Calculated properties

compound & symmetry & functional & formation energy [eV per atom] & experiment \\
\hline
FeNi$_2$Pt & P4$_2$/mmc, no. 131 & DFT-r2SCAN & -0.21 & - \\
AgGaAl$_4$ & R$\bar{3}$m, no. 166 & revTPSS & 0.01 & - \\
NaSbTeO6 & P321 & r2SCAN+rVV10 & -1.49 & - \\
KSiAs & P6$_3$mc, no. 186 & r2SCAN+rVV10 & -0.31 & - \\
NaInTe$_2$ & I$\bar{4}$2d, no. 122 & r2SCAN+rVV10 & -0.71 & - \\
RhTa13O34 & P1 & r2SCAN+rVV10 & -3.01 & - \\
Cu$_3$Ta$_7$O$_{19}$ & P6$_3$/m, no. 176 & r2SCAN+U & -2.78 & - \\
Re2AgB3 & P-3m1 & r2SCAN+rVV10 & -0.30 & - \\
ZnHf$_2$Zr$_3$Ta$_2$O$_{16}$ & P2$_1$, no. 4 & DFT-r2SCAN & -3.35 & - \\
NiAs-type BeTe & P63/mmc & DFT-r2SCAN & 0.10 & - \\
Ca2BiNbO6 & P21/c & DFT-r2SCAN & -2.70 & - \\
TaOBr$_2$ & C2/m, no. 12 & vdW-DF-cx & -1.36 & - \\
rocksalt MgO & - & DFT-r2SCAN & -3.00 & formation enthalpy -601.7 kJ/mol (periclase, 298 K, coarse crystals) \\
NaVCl$_6$ & C2/c, no. 15 & r2SCAN+rVV10 & -1.46 & - \\
Ni$_9$O$_{14}$ & R3, no. 146 & r2SCAN+U & -0.90 & - \\
Ta$_2$Tl$_2$CS$_2$ & R$\bar{3}$m, no. 166 & vdW-DF3-opt2 & -0.72 & - \\
Tl2Zn3S4 & Ibam & r2SCAN+rVV10 & -0.72 & - \\
RbTaTeO$_6$ & Imma, no. 74 & DFT-r2SCAN & -2.17 & - \\
NdCrOSeS & C2/m, no. 12 & DFT-r2SCAN & -2.15 & - \\
Ti$_6$GaSbH$_2$ & P4/mmm, no. 123 & DFT-r2SCAN & -0.48 & - \\
CuBe & Pm-3m & r2SCAN+rVV10 & -0.11 & - \\
Al$_5$C$_3$N & P6$_3$/mmc, no. 194 & DFT-HSE06 & -0.43 & - \\
Ge$_3$TeSe$_2$ & P$\bar{3}$m1, no. 164 & r2SCAN+rVV10 & -0.16 & - \\
KAg & Pm-3m & DFT-r2SCAN & 0.14 & - \\